Computed values

Formula; Symmetry; Case; Theory; Remark; Result; measured
(11-20)-oriented SrIrCuZn surface; R3m; 6.4-Å-thick slab; optB88-vdW; doubtful: it includes the strain energy of another functional's geometry; surface energy σ 1.14 J m⁻²; -
In2Al3N5; C2; neutral N-site vacancy (next to 2 Al and 2 In), 30-atom host supercell, chemical potentials taken from the elemental phases; LDA; doubtful: it includes the strain energy of another functional's geometry; defect formation enthalpy ΔHf 4.25 eV; -
ZnTe; P-3m1; neutral Zn-on-Te antisite, 36-atom cell; HSE06+D3(BJ); -; "calculated largest energy gap near the Fermi level 1.110 eV; calculated energy gap between occupied and unoccupied states 0.000 eV"; undoped ZnTe (zincblende, F-43m): band gap 2.28 eV (300 K)
(100)-oriented CoPSe surface; Pca2_1; 11.0-Å-thick slab; r2SCAN+rVV10; -; electron affinity χ 4.93 eV; -
(110)-oriented Co2NiGa3 surface; P4/mmm; 3.9-Å-thick slab; r2SCAN+rVV10; doubtful: it includes the strain energy of another functional's geometry; surface energy σ 1.57 J m⁻²; -
(11-20)-oriented Mg3N2 surface; R-3c; 5.4-Å-thick slab; BEEF-vdW; -; electron affinity χ 2.94 eV; -
UPd2Ge2; I4/mmm; (100) surface, 6.1 Å film; PBEsol; not the ground state; "density of states within about 0.2 eV of the Fermi energy 1.873 states/eV per atom; degree of spin polarisation around EF 69.00 %"; -
CsRbNiCl5; Imm2; -; PET-OMat-S (machine-learned potential); -; "transverse acoustic velocity vT in polycrystalline form 1.257 km s⁻¹; ΘD (elastic) 130.5 K"; -
HfPdSb; Pnma; -; HSE06; -; density of states within about 0.4 eV of the Fermi energy 0.316 states/eV per atom; -
NbFe4B2; -; film, in (100) orientation,, about 8 Å thick, orientation given in the ordered crystal's axes, with ruthenium in place of the outermost iron; PBEsol; -; work function Φ 4.90 eV; -
SrPt5; P6/mmm; neutral Pt-site vacancy (8-fold site), 36-atom host supercell, Sr-rich regime; PET-OMAD-S (machine-learned potential); -; defect formation enthalpy ΔHf 1.46 eV; -
Hg2Mg2S3Te; P4mm; -; r2SCAN; -; density of states within about 0.4 eV of the Fermi energy 0.150 states/eV per atom; -